DFT results

At the r²SCAN level, Hf3AlAs (Cmcm) shows a mass density of 10.15 g/cm3, an average nearest-neighbor distance of 2.638 angstrom, a unit-cell parameter a of 3.552 angstrom, a b lattice parameter of 12.53 angstrom, a c-axis length of 9.370 angstrom and an As-site bond length averaged over the 6 nearest neighbours of 2.607 angstrom.
At the r²SCAN level, monoclinic Cs2BaPb2Te4 (C2/m, No. 12) (+3.6% [001]/[010] shear strain) shows a reciprocal of the direction-averaged inverse hole effective mass of 1.122 m_e, a strain energy E_s of 1.181 meV per atom and a shearing stress (τ) of 0.232 GPa.
At the GGA-PBEsol level, orthorhombic Pb2CdSnTe4 (Cccm, No. 66) shows an average DOS within approximately ±0.4 eV of the Fermi level of 0.133 states/eV per atom.
According to MS1, rhombohedral Sr3Al2O6 (R-3c, No. 167) has a cell volume per atom of 15.6 Å3/atom.
According to PBEsol+SOC, tetragonal Co2Pt2PdNi (P4mm, No. 99) (-0.75% equibiaxial strain in (001)) has a total magnetic moment per atom of 0.89 μB/atom.
At the SevenNet-l3i5 (machine-learned potential) level, orthorhombic Mn2CuAl5 (Amm2, No. 38) shows a cell volume per atom of 13.9 Å3/atom.
According to mBEEF, ε-W2C (+2% equibiaxial strain in (11-20)) has an average DOS within approximately ±0.2 eV of the Fermi level of 0.568 states/eV per atom, a strain energy E_s of 18.39 meV per atom and a direction-averaged in-plane stress σ_ip (positive for tension) of 11.65 GPa.
According to HSEsol, YSc2Ga2N5 (R3m) (on the lattice of YSc2In2N5) has a calculated smallest valence-to-conduction band gap at the same k-point of 2.605 eV.
At the GGA-PBEsol level, monoclinic W3CrO12 (Cm, No. 8) shows an electron effective mass of 0.60 m_e.
At the GGA-PBEsol level, monoclinic Au3AgSn3 (Cm, No. 8) shows a ΔH_f of -0.10 eV per atom.
According to rVV10, joséite-B (Bi4Te2S) has a lowest optical phonon frequency at Γ (imaginary shown as negative) of 24.46 cm-1.
At the r²SCAN level, orthorhombic NbPd2 (Immm, No. 71) (at p = 6 GPa) shows an average DOS within approximately ±0.2 eV of the Fermi level of 0.573 states/eV per atom and a ⟨v_F⟩ of 5.904 10⁵ m/s.
At the sX-LDA level, monoclinic CsNaO2 (C2/c, No. 15) shows a calculated smallest valence-to-conduction band gap at the same k-point of 3.294 eV.
At the GGA-PBEsol level, trigonal Mg2Au2AsSb (P3m1, No. 156) (remark: doubtful) shows a c-axis length of 7.444 angstrom.
According to PBEsol+SOC, GdLi2Au3 (P4/mmm) has a total magnetic moment per atom of 1.18 μB/atom.
According to SevenNet-0 (machine-learned potential), rhombohedral In8As7Sb (R3, No. 146) (remark: without LO-TO splitting) has a highest Γ-point phonon frequency of 198 cm-1.
At the MACE-MPA-0 (machine-learned potential) level, BaLaMn2S5 (P4/mmm) shows a ΔH_f of -1.38 eV per atom.
According to r²SCAN, orthorhombic Si5GeC4 (Imm2, No. 44) (-1% [100] uniaxial strain) has a cell volume per atom of 11.8 Å3/atom.
According to r²SCAN, trigonal ScInSe2O8 (P-3m1, No. 164) has a mass density of 3.600 g/cm3, an average nearest-neighbor distance of 1.796 angstrom, a unit-cell parameter a of 5.521 angstrom, a c-axis length of 7.786 angstrom and an In-site bond length averaged over the 12 nearest neighbours of 3.151 angstrom.
According to PET-OMAD-S (machine-learned potential), rhombohedral InGa5BP7 (R3m, No. 160) has a compression modulus of 81 GPa.
According to r2SCAN+D3(BJ), monoclinic TiZr2S5Se (Cm, No. 8) (-0.75% equibiaxial strain in (001)) has a unit-cell parameter a of 13.17 angstrom, a b lattice parameter of 3.585 angstrom, a c-axis length of 8.600 angstrom, a mass density of 3.976 g/cm3, an average nearest-neighbor distance of 2.500 angstrom and a d_min(S–first shell) of 2.424 angstrom.
According to LDA (VWN), NiCo6Ge (P-6m2) (+1.5% biaxial strain in the (0001) plane) has a total magnetic moment per atom of 1.12 μB/atom.
According to r²SCAN, orthorhombic MoTiSe4 (Cmmm, No. 65) has a mass density of 5.757 g/cm3, an average nearest-neighbor distance of 2.493 angstrom, a unit-cell parameter a of 8.671 angstrom, a b lattice parameter of 8.815 angstrom, a c-axis length of 3.469 angstrom and a Mo-site bond length averaged over the 6 nearest neighbours of 2.522 angstrom.
According to HSE, cubic MgTi3N (Pm-3m, No. 221) has an average DOS within approximately ±0.2 eV of the Fermi level of 0.424 states/eV per atom.